Computed values

We ran r2SCAN on a dilute Sn solute in V5Se4 in C2/m (remark: it replaces Se) and found that its ΔH_sol at saturation is 1.22 eV, its volume change of the host lattice is 4.4 Å³ per solute atom and its μ_solute is 0.1 μB.